{"formula": "wurtzite GaN", "sg": "P63mc", "case": "N on Ga's site, charge 0, C3v symmetry, local vibrational mode: the 2nd highest of 4 found about its light atoms, degenerate, in a phonon gap", "xc": "DFT-r2SCAN", "remark": "the structure may be metastable in r2SCAN; further local modes may be missing; may depend on the cell's size and k-points", "proportion of the vibrational mode's kinetic energy localised on the nitrogen of the defect": 0.41, "share of the mode's kinetic energy (on an N 1.55 Å from the defect's N, the highest in share of 3 such)": 0.21, "share of the mode's kinetic energy (on an N 1.55 Å from the defect's N, the 2nd highest in share of 3 such)": 0.15, "share of the mode's kinetic energy (on an N 1.55 Å from the defect's N, the 3rd highest in share of 3 such)": 0.07, "angle between the c axis and the displacement of the defect N atom [deg]": 24}
{"formula": "antimony substituted for silicon at the (131) twin boundary in C54-structured TiSi2", "case": "on the Si site 0.5 Å from the boundary plane, 1 solute atom per 0.73 nm², a < b < c setting", "xc": "DFT-r2SCAN", "remark": "not checked against measurements", "impurity segregation energy with respect to a substitutional lattice site in bulk TiSi2 (negative if bound) [eV]": 0.01}
{"formula": "2×1-reconstructed Si0.5Ge0.5(100) surface, one H per dimer atom, after 6.5 H per square nanometre are replaced by Cl", "case": "removal of one surface atom as GeCl(g), 1.23 nm² supercell", "xc": "r2SCAN+rVV10", "remark": "not checked against measurements; an upper bound; one random arrangement of the alloy", "removal energy at the easiest site found, with any ligands taken from the surface [eV]": 5.09}
{"formula": "diamond (C)", "case": "Si_C-C_i associate, charge -2, Cs symmetry, local vibrational mode: the 2nd highest of 2", "xc": "PBEsol at r2SCAN's lattice", "harmonic frequency [cm⁻¹]": 1629}
{"formula": "F2 adsorbed on bare RuAl(110)", "case": "coverage 1.00 per nm², reacted: split into 2 × F (on Al and Ru), 1 F-F bond opened", "xc": "r2SCAN+rVV10", "remark": "this method missed its lab check", "E_ads for reactive adsorption from the gas phase (negative if exothermic) [eV]": -7.61}
{"formula": "melt-quenched amorphous InGaZnO4 (quench rate 270 K/ps)", "case": "O atom (bonded to 2 In and 2 Zn; 2.84 Å from the defect) at an O vacancy holding two H (charge +2; as one H on metal and a hydroxyl; the missing O was bonded to 1 In, 1 Ga and 2 Zn; nearest metals Ga at 1.8 Å, In at 2.1 Å, Zn at 2.4 Å, Zn at 2.5 Å and In at 3.5 Å)", "xc": "DFT-r2SCAN", "remark": "not checked against measurements; a learned potential made the glass; without the cell's charged background, about 0.2 eV higher per unit of positive charge; with the core hole its sign may differ", "initial-state chemical shift of the O 1s binding energy from its mean in the defect-free film [eV]": 0.11, "O 1s binding energy shift without final-state effects, relative to the same atom in the absence of the defect [eV]": 0.49}
{"formula": "aqueous cleavage of the Hf-O bond of Hf(OH)3-OTi(OH)3 (a cluster model of doped or mixed HfO2) by HF", "case": "pathway with the entering group first bound to the metal, at 1 M etchant with 3 more explicit waters", "xc": "B3LYP-D4/C-PCM", "remark": "this method missed its lab check; the metal has fewer neighbors than in many solids, so may react far more easily than its film; the metal may hold too few waters; ωB97M-V's barriers on metals are below measured ones; forms with a further bridge, which can be much lower, were left out", "Gibbs free energy increase at 25 °C between the two points that define the ωB97M-V barrier [kJ mol⁻¹]": 63.7}
{"formula": "the reaction AlH(CH3)2Cl* → Al(CH3)2Cl* + H* on Al-terminated θ-CuAl2(001)", "xc": "harmonic transition-state theory on r2SCAN+rVV10//rev-vdW-DF2", "remark": "the same calculation in rev-vdW-DF2 missed its lab check on barriers", "log10 of the site-normalized backward rate constant in s⁻¹ at unit coverages, 300 °C": 11.8}
{"formula": "isolated slab with 6 metal-atom layers built from bulk ferroelectric Pca21 Hf0.5Zr0.5O2 in the (001) orientation", "case": "polar axis c, Hf and Zr in alternate planes, 1×2 cell, with 2 × (OH⁻ added on the positive face and H⁺ added on the negative face), doped with 1 Ge for Hf per 53 Å² cell, dopants in the outermost cation layer at the polarization's negative face", "xc": "r2SCAN on r2SCAN+rVV10 geometries", "remark": "the same calculation in r2SCAN+rVV10 missed its lab check; includes a lasting rearrangement of the host", "segregation energy from the film's middle (negative if favorable) [eV per Ge]": -1.322}
{"formula": "vacuum-separated Hf0.5Zr0.5O2 (110) slab containing 8 cation layers and constructed from the monoclinic structure (space group P21/c)", "case": "layered order with Hf and Zr each on every other plane, no surface passivation", "xc": "LDA on r2SCAN+rVV10 geometries", "remark": "not checked against measurements", "surface energy per unit area (mean of both faces) [J m⁻²]": 1.6, "energy above the bulk monoclinic (P21/c) polymorph [meV per cation]": 488.7, "energy of the parent bulk crystal relative to the bulk monoclinic (P21/c) phase [meV per cation]": 0.3, "absolute vacuum-level difference between the two surfaces [eV]": 0.02}
{"formula": "S-decorated hcp Ru (10 -6 -4 1)/(8 -6 -2 -9) 70° asymmetric GB", "case": "lowest arrangement found, 3.97 solute atoms per nm²", "xc": "DFT-r2SCAN", "remark": "not checked against measurements; the solute changed the boundary's structure; a lower structure may exist", "segregation energy per solute, mean, from its most favourable site in bulk Ru (negative if bound) [eV]": -3.23}
{"formula": "amorphous Al2O3 with 7.2 OH per nm²", "case": "MoO2Cl2 adsorbed on a full inhibitor layer of butyl(dimethylamino)dimethylsilane (bound by SiMe2(nBu)(NMe2) + H* → SiC6H15* + C2H7N; 2.7 per nm²), less one molecule per cell,, 1.11 nm² cell, gas at 10 Pa", "xc": "transition-state theory on ωB97M-V//r2SCAN+rVV10", "remark": "not checked against measurements; one patch of a glass that a learned potential made; the reference layer relaxed to a lower form; the slab has a lower form; with estimated vibrations", "log10 of the fractional coverage of physisorbed or chemisorbed intact molecules in equilibrium with the gas at 400 °C, not counting reactions": -6.2}